Calculated properties

## O6PbSn2Sr [P4/mmm]
r2SCAN meta-GGA results
computed lowest direct bandgap: 3.147 eV

## Co11DyTi [Imm2]
DFT (PBE) results
average volume per atom: 12.4 Å3/atom

## Co8Ga4Nb3Ni [Pm-3m]
DFT (PBE) results
computed band gap on the k-point mesh, which may exceed the true gap (0 if below 0.1 eV): 0.00 eV

## defect chalcopyrite cadmium gallium telluride [I-4], +0.75% uniaxial strain along [001]
SevenNet-0 (machine-learned potential) results
ΔE vs. the undeformed cell: 0.108 meV atom⁻¹
σ (uniaxial, tension positive): 0.141 GPa

## Al2LaO6Y [R32], -2% uniaxial strain along [0001]
PET-MAD-S 1.6 (machine-learned potential) results
average volume per atom: 10.4 Å3/atom

## YMn6Sn6 (Y166) [P6/mmm], on the lattice of ZrMn6Sn6
r2SCAN meta-GGA results
total magnetic moment per atom: 1.07 μB per atom

## ordered In0.5Ga0.5S0.5Se0.5 [P-3m1], +2.4% biaxial strain in the (0001) plane
PBE+D3(BJ) results
average volume per atom: 26.0 Å3/atom

## SnPbGeSiO8 [P2]
HSEsol results
computed band gap: 2.54 eV

## ordered WS1.5Se0.5 [P3m1]
rev-vdW-DF2 results
E_form: -0.86 eV/atom

## ordered Ga0.5Al0.5As [P3m1]
DFT (PBEsol) results
crystallographic density Dx: 4.485 g/cc
average nearest-neighbor distance ⟨dNN⟩: 2.454 angstrom
a: 4.000 angstrom
unit cell dimension c: 6.587 angstrom
average of the 4 shortest interatomic distances from the As site: 2.457 angstrom

## ScFe3Mn3Sn6 [P6mm], -0.75% biaxial strain in the (0001) plane
DFT (PBE) results
average volume per atom: 17.2 Å3/atom

## GeIn2O7Si [Cm], -2% biaxial strain in the (001) plane
DFT (PBEsol) results
largest In–ligand distance in the first coordination shell: 2.299 angstrom
εzz (z normal to the (001) plane): 2.094 %

## Li2VSe2 [P-4m2]
DFT (PBEsol) results
a: 4.161 angstrom
unit cell dimension c: 5.926 angstrom
crystallographic density Dx: 3.606 g/cc
average nearest-neighbor distance ⟨dNN⟩: 2.525 angstrom

## ClSbTa [P3m1]
PBE+D3(BJ) results
average volume per atom: 21.5 Å3/atom

## AlBi3O6 [R3]
HSEsol results
computed lowest direct bandgap: 3.493 eV

## wurtzite AlP [P63mc]
GFN1-xTB (tight binding) results
Voigt–Reuss–Hill shear modulus: 37.13 GPa
Hill-averaged Young's modulus: 94.40 GPa
total energy per atom referenced to the zinc-blende (B3) structure: 4.73 meV atom⁻¹
ν (Hill average): 0.271
Vickers hardness HV from an empirical formula: 5.606 GPa
speed of sound (longitudinal, polycrystalline): 7.274 km s⁻¹
lab value: AlP (zincblende, F-43m): Knoop hardness = 500 kgf/mm²

## CGeTa2 [R-3m]
DFT (PBEsol) results
average volume per atom: 14.2 Å3/atom

## In2Ga3PSb4 [R3m], -3% biaxial strain in the (10-10) plane
r2SCAN meta-GGA results
computed band gap: 0.00 eV

## Ga4NP3 [P-43m]
SevenNet-l3i5 (machine-learned potential) results
Voigt–Reuss–Hill shear modulus: 31.64 GPa
Hill-averaged Young's modulus: 84.53 GPa
elastic stiffness coefficient c11: 112.6 GPa
elastic stiffness coefficient c12: 72.20 GPa
elastic stiffness coefficient c44: 42.76 GPa
ν (Hill average): 0.336

## SnSe2 (stannic selenide), 2D form
HSE06 hybrid DFT results
computed band gap: 1.42 eV

## YScSi2O7 [C2]
r2SCAN meta-GGA results
crystallographic density Dx: 3.738 g/cc
average nearest-neighbor distance ⟨dNN⟩: 1.726 angstrom
a: 6.720 angstrom
b lattice parameter: 8.694 angstrom
unit cell dimension c: 4.690 angstrom
cell angle beta (conventional cell): 101.7 degrees

## Nb5S4 [I4/m]
vdW-DF results
remark: doubtful: it includes the strain energy of another functional's geometry
E_form: -0.98 eV/atom

## delafossite CuTaN2 [R-3m]
r2SCAN meta-GGA results
remark: doubtful
electron effective mass m*: 0.35 m_0

## Co3Ni2Pd [P-3m1]
PW91 results
mean density of states in a window of roughly ±0.2 eV centred on EF: 1.182 states/eV per atom
DOS spin polarization near EF: -70.60 %
largest atomic spin magnetic moment: 1.784 Bohr magnetons